Crystal & Case & Functional & Remark & log10(r/s⁻¹) for barrier crossing per vacant site from the gas at 1 Torr and 250 °C & log10(r/s⁻¹) for barrier crossing per vacant site from the gas at 1 Torr and 600 °C & Base-10 logarithm of the first-order rate constant in s⁻¹ for reaction of the adsorbed reactant at 25 °C & Base-10 logarithm of the first-order rate constant in s⁻¹ for reaction of the adsorbed reactant at 250 °C & Base-10 logarithm of the first-order rate constant in s⁻¹ for reaction of the adsorbed reactant at 600 °C \\
\hline
α-cristobalite SiO$_{2}$(101) surface with 4.9 NH$_{2}$ groups per nm² & etch step (*O)3SiF + HF(g) → (*O)2SiF2 + *OH (HF breaking the Si-O back bond), simulation box with 1.63 nm² in-plane area & transition-state theory on r²SCAN+rVV10 & this method missed its lab check on barriers; the surface is metastable, as it has a lower form & -4.4 & -1.6 & -10.3 & -0.6 & 4.6 \\